Calculated properties

When the Mg-Ir-Rh-Sn compound Mg4IrRhSn2 in P-6m2 is calculated with MS-PBEl, the ΔE_f is -0.5 eV/atom.

We ran hybrid DFT (HSE06) on Pb6S3Se2Te in C2/m (remark: doubtful: it includes the strain energy of another functional's geometry) and found that its ΔE_f is -0.5 eV/atom.

We ran hybrid DFT (HSE06) on the Pd-Cu-Zn compound Pd2CuZn in C2/m and found that its ΔE_f is -0.4 eV/atom.

When YNi2Ga in P63/mmc is calculated with SevenNet-0 (machine-learned potential), the ΔE_f is -0.6 eV/atom.

When CdAl2Te4 (cadmium aluminum telluride) in I422 is calculated with DFT (r2SCAN), the ΔE_f is -0.4 eV/atom.

We ran hybrid DFT (HSE06) on KSeO2Cl in P21/m and found that its ΔE_f is -1.2 eV/atom.

We ran DFT (LDA) on Ge2AlTaO6 in Pmm2 (remark: doubtful: it includes the strain energy of another functional's geometry) and found that its ΔE_f is -2.5 eV/atom.

When HfAg2Cs2Se2S2 in C2 is calculated with rSCAN (remark: doubtful: it includes the strain energy of another functional's geometry), the ΔE_f is -1.2 eV/atom.

When Sr2BN2H in R-3m is calculated with PET-MAD-S 1.6 (machine-learned potential), the ΔE_f is -1.1 eV/atom.

When Zr3TiN2 in Amm2 is calculated with DFT (r2SCAN), the ΔE_f is -1.4 eV/atom.

When Mg2Al2O5 in Ima2 is calculated with MS1, the ΔE_f is -2.9 eV/atom.

When the Ca-Pt-In compound Ca2PtIn in P4/mmm is calculated with TPSS, the ΔE_f is -0.6 eV/atom.